DFT results

crystal, symmetry, case, theory, remark, result
single Cd atom on free-standing graphene with a six-atom vacancy (one ring removed) whose 6 edge atoms are substituted by N, -, -, HSE06+rVV10 on r2SCAN+rVV10 geometries, the same calculation in r2SCAN+rVV10 missed its lab check, "−ΔE_ads at the most stable site, relative to the free atom 1.57 eV; relative energy of the deepest site (zero: adatom on pristine sheet) -1.39 eV"
single Rh atom on freestanding pristine graphene, -, -, HSE06+rVV10 on r2SCAN+rVV10 geometries, the same calculation in r2SCAN+rVV10 missed its lab check, "−ΔE_ads at the most stable site, relative to the free atom 1.27 eV; saddle-point energy for passing through, measured from the free-atom limit 8.06 eV"
one Nb atom on defect-free freestanding single-layer GaS, -, -, rev-vdW-DF2 on r2SCAN+rVV10 geometries, the same calculation in r2SCAN+rVV10 missed its lab check; a lower state that displaces an atom of the sheet isn't counted, "−ΔE_ads at the most stable site, relative to the free atom 3.86 eV"
one Mn atom on free-standing monolayer h-BN with a single B vacancy whose 3 rim atoms are replaced by O, -, -, HSE06+rVV10 on r2SCAN+rVV10 geometries, the same calculation in r2SCAN+rVV10 missed its lab check, "−ΔE_ads at the most stable site, relative to the free atom 0.17 eV; saddle-point energy for passing through, measured from the free-atom limit 3.14 eV; relative energy of the deepest site (zero: adatom on pristine sheet) 0.01 eV; relative energy of the pass-through transition state (zero: adatom on pristine sheet) 3.32 eV"
copper (Cu), "Fm-3m, No. 225", "C-F pair (interstitial C and F on Cu's site), 108-site supercell, 3.57 Å apart, sharing 1 host neighbour, C beside 6 Cu", RPBE on rescaled r2SCAN geometries, not checked against measurements, "E_bind (> 0 attractive, < 0 repulsive) 0.025 eV"
"one Ga atom on free-standing monolayer 1T-HfS2 with two S vacancies, one in each face and as close as they can be", -, -, HSE06+rVV10 on r2SCAN+rVV10 geometries, the same calculation in r2SCAN+rVV10 missed its lab check, "−ΔE_ads at the most stable site, relative to the free atom 2.41 eV; relative energy of the deepest site (zero: adatom on pristine sheet) -0.21 eV"
W adatom on a free-standing 1H-MoSe2 monolayer with a V_Se2 column vacancy (top and bottom Se of the same column missing), -, -, HSE06+rVV10 on r2SCAN+rVV10 geometries, the same calculation in r2SCAN+rVV10 missed its lab check, "−ΔE_ads at the most stable site, relative to the free atom 5.78 eV; saddle-point energy for passing through, measured from the free-atom limit -3.50 eV; relative energy of the deepest site (zero: adatom on pristine sheet) -4.21 eV; relative energy of the pass-through transition state (zero: adatom on pristine sheet) -1.94 eV"
single scandium adatom on suspended monolayer ZrS2 (1T polytype) without defects, -, -, rev-vdW-DF2 on r2SCAN+rVV10 geometries, the same calculation in r2SCAN+rVV10 missed its lab check; may not be converged, "−ΔE_ads at the most stable site, relative to the free atom 4.92 eV; saddle-point energy for passing through, measured from the free-atom limit -2.32 eV"
lone platinum atom on a free-standing one-layer 1T-HfSe2 membrane with one missing Se atom in the top face, -, -, r2SCAN+rVV10, this method missed its lab check, "−ΔE_ads at the most stable site, relative to the free atom 7.69 eV; saddle-point energy for passing through, measured from the free-atom limit -5.57 eV; most favourable site energy per Pt atom relative to bulk Pt -1.58 eV; transition-state energy for passing through the sheet, relative to bulk Pt 0.54 eV; relative energy of the deepest site (zero: adatom on pristine sheet) -3.11 eV; relative energy of the pass-through transition state (zero: adatom on pristine sheet) -1.00 eV"
single Re atom on freestanding pristine graphene, -, -, HSE06+rVV10 on r2SCAN+rVV10 geometries, the same calculation in r2SCAN+rVV10 missed its lab check; a second code binds it more weakly, "−ΔE_ads at the most stable site, relative to the free atom 0.01 eV; saddle-point energy for passing through, measured from the free-atom limit 6.28 eV"
single Co atom on freestanding 1H-WSe2 monolayer with two adjacent Se column vacancies (four Se atoms missing), -, -, HSE06+rVV10 on r2SCAN+rVV10 geometries, the same calculation in r2SCAN+rVV10 missed its lab check, "−ΔE_ads at the most stable site, relative to the free atom 3.45 eV; saddle-point energy for passing through, measured from the free-atom limit -2.20 eV; relative energy of the deepest site (zero: adatom on pristine sheet) -2.66 eV; relative energy of the pass-through transition state (zero: adatom on pristine sheet) -1.41 eV"
one Ag atom on free-standing monolayer 1H-MoSe2 with O in place of one Se of the upper face, -, -, rev-vdW-DF2 on r2SCAN+rVV10 geometries, the same calculation in r2SCAN+rVV10 missed its lab check, "−ΔE_ads at the most stable site, relative to the free atom 0.74 eV; saddle-point energy for passing through, measured from the free-atom limit 3.26 eV; relative energy of the deepest site (zero: adatom on pristine sheet) -0.04 eV; relative energy of the pass-through transition state (zero: adatom on pristine sheet) 3.96 eV"